DFT results

Crystal & Case & Functional & Remark & Areal density of contacts from the film's Al to the electrode's Al [per nm²] & Shortest length of contacts from the film's Al to the electrode's Al [Å] & Mean length of contacts from the film's Al to the electrode's Al [Å] \\
\hline
wurtzite Al0.67Sc0.33N(0001) capacitor with short-circuited Mo(110) electrodes & 8 cation planes thick, ordered alloy with zigzag chains of the rarer cation, bcc Mo strained to fit the film, abrupt single-domain model, with Al in place of the metal of the electrode's first plane at its top interface, polarized away from the top interface, at the interface that the polarization points away from & r2SCAN+rVV10 & not checked against measurements; an electrode reconstructed & 2.4 & 2.87 & 2.88 \\